Computed values

Formula & Space group & Method & Remark & Result \\
\hline
B₃NO₆ & P1, #1 & r2SCAN meta-GGA & - & calculated band gap 1.1 eV \\
HgLi₂SiTe₄ & I-4, #82 & r²SCAN+rVV10 & - & calculated band gap 1.9 eV \\
O₃STe₂ & P-6m2, #187 & r²SCAN+rVV10 & the magnetic order is undecided & total magnetic moment per atom 0.0 Bohr magnetons per atom \\
GeO₇Ta₂ & P2₁/c, #14 & r²SCAN+rVV10 & - & crystal density 8.23 g/cm3; decomposition energy (negative if stable) 91 meV atom⁻¹; atomization energy per atom 6.74 eV atom⁻¹ \\